Calculated properties

r²SCAN run on Sc5Pd2As [I4/mcm] finished: 3d-projected local density of states at the Fermi level per eV per scandium atom = 0.83, 4d-projected local density of states at the Fermi level per eV per palladium atom = 0.11, 4s-projected local density of states at the Fermi level per eV per arsenic atom = 0.018, 4p-projected local density of states at the Fermi level per eV per arsenic atom = 0.085
r²SCAN run on monoclinic TiW [P2₁/m, No. 11] finished: 3d-projected local density of states at the Fermi level per eV per titanium atom = 1.03, 5d-projected local density of states at the Fermi level per eV per tungsten atom = 0.55
r²SCAN run on orthorhombic La₃Sn₅ [Cmcm, No. 63] finished: 5d-projected local density of states at the Fermi level per eV per lanthanum atom = 0.72, 4f-projected local density of states at the Fermi level per eV per lanthanum atom = 0.18, 5s-projected local density of states at the Fermi level per eV per tin atom = 0.084, 5p-projected local density of states at the Fermi level per eV per tin atom = 0.44
r²SCAN run on orthorhombic Ti₄Mo₃Ga [Pmmm, No. 47] finished: 3d-projected local density of states at the Fermi level per eV per titanium atom = 0.79, 4d-projected local density of states at the Fermi level per eV per molybdenum atom = 1.01, 4s-projected local density of states at the Fermi level per eV per gallium atom = 0.032, 4p-projected local density of states at the Fermi level per eV per gallium atom = 0.28
r²SCAN+rVV10 run on tetragonal La₄YBi₅ [I4/m, No. 87] finished: 5d-projected local density of states at the Fermi level per eV per lanthanum atom = 0.090, 4f-projected local density of states at the Fermi level per eV per lanthanum atom = 0.023, 4d-projected local density of states at the Fermi level per eV per yttrium atom = 0.073, 6s-projected local density of states at the Fermi level per eV per bismuth atom = 0.00, 6p-projected local density of states at the Fermi level per eV per bismuth atom = 0.066
r²SCAN run on BaIrSn [C2/m] finished: 5d-projected local density of states at the Fermi level per eV per barium atom = 0.21, 5d-projected local density of states at the Fermi level per eV per iridium atom = 0.59, 5s-projected local density of states at the Fermi level per eV per tin atom = 0.014, 5p-projected local density of states at the Fermi level per eV per tin atom = 0.33
r²SCAN run on monoclinic Ba₃Mg₇Zn₄ [C2/m, No. 12] finished: 5d-projected local density of states at the Fermi level per eV per barium atom = 1.03, 3d-projected local density of states at the Fermi level per eV per zinc atom = 0.004
r²SCAN run on orthorhombic ScHf₃Ru₄ [Pmmm, No. 47] finished: 3d-projected local density of states at the Fermi level per eV per scandium atom = 0.13, 5d-projected local density of states at the Fermi level per eV per hafnium atom = 0.15, 4d-projected local density of states at the Fermi level per eV per ruthenium atom = 0.15
r²SCAN run on CaLaMg14 [P-6m2] finished: 3d-projected local density of states at the Fermi level per eV per calcium atom = 0.54, 5d-projected local density of states at the Fermi level per eV per lanthanum atom = 1.18, 4f-projected local density of states at the Fermi level per eV per lanthanum atom = 0.080
r²SCAN run on orthorhombic Sr₂Pt₉Al₁₆ [Immm, No. 71] finished: 4d-projected local density of states at the Fermi level per eV per strontium atom = 0.47, 5d-projected local density of states at the Fermi level per eV per platinum atom = 0.18, 3p-projected local density of states at the Fermi level per eV per aluminum atom = 0.28
r²SCAN run on tetragonal TmNi₄As₂ [P4₂/mnm, No. 136] finished: 5d-projected local density of states at the Fermi level per eV per thulium atom = 0.47, 3d-projected local density of states at the Fermi level per eV per nickel atom = 0.81, 4s-projected local density of states at the Fermi level per eV per arsenic atom = 0.020, 4p-projected local density of states at the Fermi level per eV per arsenic atom = 0.35
r²SCAN run on MgFeAs [P4/nmm] finished: 3d-projected local density of states at the Fermi level per eV per iron atom = 0.090, 4s-projected local density of states at the Fermi level per eV per arsenic atom = 0.00, 4p-projected local density of states at the Fermi level per eV per arsenic atom = 0.004
r²SCAN run on PtIn2 [C2/m] finished: 5d-projected local density of states at the Fermi level per eV per platinum atom = 0.18, 5s-projected local density of states at the Fermi level per eV per indium atom = 0.077, 5p-projected local density of states at the Fermi level per eV per indium atom = 0.28
r²SCAN run on tetragonal Ni₂ZnAl₂ [P4/mbm, No. 127] finished: 3d-projected local density of states at the Fermi level per eV per nickel atom = 0.25, 3d-projected local density of states at the Fermi level per eV per zinc atom = 0.005, 3p-projected local density of states at the Fermi level per eV per aluminum atom = 0.18
r²SCAN+rVV10 run on monoclinic ordered Sr₁.₅Ca₀.₅LaTe₃ [C2/m, No. 12] finished: 4d-projected local density of states at the Fermi level per eV per strontium atom = 0.37, 3d-projected local density of states at the Fermi level per eV per calcium atom = 0.18, 5d-projected local density of states at the Fermi level per eV per lanthanum atom = 1.45, 4f-projected local density of states at the Fermi level per eV per lanthanum atom = 0.17, 5s-projected local density of states at the Fermi level per eV per tellurium atom = 0.002, 5p-projected local density of states at the Fermi level per eV per tellurium atom = 0.060
r²SCAN run on Pd6SnSbTe [I4mm] finished: 4d-projected local density of states at the Fermi level per eV per palladium atom = 0.20, 5s-projected local density of states at the Fermi level per eV per tin atom = 0.032, 5p-projected local density of states at the Fermi level per eV per tin atom = 0.23, 5s-projected local density of states at the Fermi level per eV per antimony atom = 0.029, 5p-projected local density of states at the Fermi level per eV per antimony atom = 0.45, 5s-projected local density of states at the Fermi level per eV per tellurium atom = 0.021
r²SCAN run on orthorhombic V₄Mn₃Ir [Pmmm, No. 47] finished: 3d-projected local density of states at the Fermi level per eV per vanadium atom = 0.68, 3d-projected local density of states at the Fermi level per eV per manganese atom = 0.30, 5d-projected local density of states at the Fermi level per eV per iridium atom = 0.72
r²SCAN run on monoclinic Ag₂Zn₄Ga₅ [C2/m, No. 12] finished: 4d-projected local density of states at the Fermi level per eV per silver atom = 0.063, 3d-projected local density of states at the Fermi level per eV per zinc atom = 0.008, 4s-projected local density of states at the Fermi level per eV per gallium atom = 0.11, 4p-projected local density of states at the Fermi level per eV per gallium atom = 0.29
r²SCAN run on tetragonal TiNb₃ [P4/mmm, No. 123] finished: 3d-projected local density of states at the Fermi level per eV per titanium atom = 1.48, 4d-projected local density of states at the Fermi level per eV per niobium atom = 1.20
r²SCAN run on V2Pd8Sb [C2/m] finished: 3d-projected local density of states at the Fermi level per eV per vanadium atom = 1.45, 4d-projected local density of states at the Fermi level per eV per palladium atom = 0.34, 5s-projected local density of states at the Fermi level per eV per antimony atom = 0.059, 5p-projected local density of states at the Fermi level per eV per antimony atom = 0.36
r²SCAN run on orthorhombic AgAu₄ [Immm, No. 71] finished: 4d-projected local density of states at the Fermi level per eV per silver atom = 0.046, 5d-projected local density of states at the Fermi level per eV per gold atom = 0.075
r²SCAN run on triclinic La₆YRh₄ [P1, No. 1] finished: 5d-projected local density of states at the Fermi level per eV per lanthanum atom = 0.88, 4f-projected local density of states at the Fermi level per eV per lanthanum atom = 0.088, 4d-projected local density of states at the Fermi level per eV per yttrium atom = 0.84, 4d-projected local density of states at the Fermi level per eV per rhodium atom = 0.21
r²SCAN run on tetragonal Sc₂TiZn₃ [P4/mmm, No. 123] finished: 3d-projected local density of states at the Fermi level per eV per scandium atom = 0.92, 3d-projected local density of states at the Fermi level per eV per titanium atom = 0.70, 3d-projected local density of states at the Fermi level per eV per zinc atom = 0.013
r²SCAN run on orthorhombic Y₄PdS₂ [Cmcm, No. 63] finished: 4d-projected local density of states at the Fermi level per eV per yttrium atom = 0.68, 4d-projected local density of states at the Fermi level per eV per palladium atom = 0.12, 3p-projected local density of states at the Fermi level per eV per sulfur atom = 0.060
r²SCAN run on hexagonal ZrRhAl [P6̄2m, No. 189] finished: 4d-projected local density of states at the Fermi level per eV per zirconium atom = 0.63, 4d-projected local density of states at the Fermi level per eV per rhodium atom = 0.39, 3p-projected local density of states at the Fermi level per eV per aluminum atom = 0.48
r²SCAN run on orthorhombic Ag₇Zn₂Ga₂ [Imm2, No. 44] finished: 4d-projected local density of states at the Fermi level per eV per silver atom = 0.049, 3d-projected local density of states at the Fermi level per eV per zinc atom = 0.005, 4s-projected local density of states at the Fermi level per eV per gallium atom = 0.094, 4p-projected local density of states at the Fermi level per eV per gallium atom = 0.53
r²SCAN run on Ti3Co4Ga [R-3m] finished: 3d-projected local density of states at the Fermi level per eV per titanium atom = 0.38, 3d-projected local density of states at the Fermi level per eV per cobalt atom = 0.14, 4s-projected local density of states at the Fermi level per eV per gallium atom = 0.013, 4p-projected local density of states at the Fermi level per eV per gallium atom = 0.19
r²SCAN run on orthorhombic Y₂PtB₁₀ [Pbam, No. 55] finished: 4d-projected local density of states at the Fermi level per eV per yttrium atom = 0.32, 5d-projected local density of states at the Fermi level per eV per platinum atom = 0.19, 2p-projected local density of states at the Fermi level per eV per boron atom = 0.081
r²SCAN run on Rh4Pt3Cu [C2/m] finished: 4d-projected local density of states at the Fermi level per eV per rhodium atom = 1.44, 5d-projected local density of states at the Fermi level per eV per platinum atom = 1.08, 3d-projected local density of states at the Fermi level per eV per copper atom = 0.37
r²SCAN run on hexagonal La₂Pd₆As₃ [P6̄2m, No. 189] finished: 5d-projected local density of states at the Fermi level per eV per lanthanum atom = 0.34, 4f-projected local density of states at the Fermi level per eV per lanthanum atom = 0.050, 4d-projected local density of states at the Fermi level per eV per palladium atom = 0.23, 4s-projected local density of states at the Fermi level per eV per arsenic atom = 0.025, 4p-projected local density of states at the Fermi level per eV per arsenic atom = 0.31
r²SCAN+U+rVV10 run on LiAgCuBr4 [Imma] finished: 4d-projected local density of states at the Fermi level per eV per silver atom = 0.092, 3d-projected local density of states at the Fermi level per eV per copper atom = 0.16, 4p-projected local density of states at the Fermi level per eV per bromine atom = 0.088
r²SCAN run on cubic ScIrGa₃ [Pm3̄m, No. 221] finished: 3d-projected local density of states at the Fermi level per eV per scandium atom = 0.58, 5d-projected local density of states at the Fermi level per eV per iridium atom = 0.49, 4s-projected local density of states at the Fermi level per eV per gallium atom = 0.049, 4p-projected local density of states at the Fermi level per eV per gallium atom = 0.19